Calculations on an isolated Mo adatom on Ru(0001) whose top layer contains Ge at a fraction of 1/4 with r²SCAN+rVV10 (remark: not checked against measurements; the slab's magnetism may be an artefact; the added element's arrangement is assumed) yield an adatom migration barrier for hopping in the most favourable direction of 0.581 eV and an exchange-mechanism migration barrier of the adatom at the surface of 1.039 eV. With r²SCAN+rVV10, we obtain for an isolated Ru adatom on W(110) whose top layer contains Pt at a fraction of 1/4 (remark: not checked against measurements; the added element's arrangement is assumed) an adatom migration barrier for hopping in the most favourable direction of 1.202 eV and an exchange-mechanism migration barrier of the adatom at the surface of 1.017 eV. With DFT-PBEsol, we obtain for an isolated Ru adatom on Mo(110) whose top layer contains Sb at a fraction of 1/4 (remark: not checked against measurements; the adatom is partly embedded, or the surface buckles under it; the added element's arrangement is assumed) an adatom migration barrier for hopping in the most favourable direction of 1.069 eV and an exchange-mechanism migration barrier of the adatom at the surface of 0.283 eV. With DFT-PBEsol, we obtain for a single Hf atom adsorbed on Cu(100) (remark: the same calculation in r2SCAN+rVV10 missed its lab check on barriers) an adatom migration barrier for hopping in the most favourable direction of 0.591 eV and an exchange-mechanism migration barrier of the adatom at the surface of 0.740 eV. Calculations on Ir adatom on Ir(111), ε_biax = +1.5% with RPBE (remark: not checked against measurements) yield an adatom migration barrier for hopping in the most favourable direction of 0.503 eV. With r²SCAN+rVV10, we obtain for a single O atom adsorbed on Co(0001) (remark: this method missed its lab check on barriers) an adatom migration barrier for hopping in the most favourable direction of 0.306 eV. With r²SCAN+rVV10, we obtain for Rh/Ru(2 ML)/Rh(111) with the overlayer pseudomorphic, single adatom (remark: not checked against measurements; the slab's magnetism may be an artefact; the added element's arrangement is assumed) an adatom migration barrier for hopping in the most favourable direction of 0.491 eV.